First-principles data

AuIn8Pd (C222, #21) by PBE (remark: doubtful: the k-mesh, or the interpolation on it, may be too coarse) => density of electronic states g(E) within roughly 0.2 eV on either side of the Fermi level 0.455 states/eV per atom
C3Pb2Si3Sn2 (R3m, #160) by r2SCAN => density of electronic states g(E) within roughly 0.2 eV on either side of the Fermi level 0.287 states/eV per atom
CN4V5 (R-3m, #166), at 9 GPa by r2SCAN => density of electronic states g(E) within roughly 0.2 eV on either side of the Fermi level 0.700 states/eV per atom
HfNb5 (P2/m, #10) by AM05 => density of electronic states g(E) within roughly 0.2 eV on either side of the Fermi level 1.431 states/eV per atom
C4HfZr3 (Pm-3m, #221), +1% uniaxial strain along [111] by WC => density of electronic states g(E) within roughly 0.2 eV on either side of the Fermi level 0.135 states/eV per atom
Hf7V (P-6m2, #187), on the lattice of Ti7V by BLYP => density of electronic states g(E) within roughly 0.2 eV on either side of the Fermi level 0.889 states/eV per atom, spin polarisation in the vicinity of the Fermi level 10.52 %, maximum local spin moment 0.819 μ_B
Se3Sn2Sr2Te3 (Cm, #8) by PBEsol => density of electronic states g(E) within roughly 0.2 eV on either side of the Fermi level 0.186 states/eV per atom
HfN4Zr3 (C2/m, #12) by LAK => density of electronic states g(E) within roughly 0.2 eV on either side of the Fermi level 0.302 states/eV per atom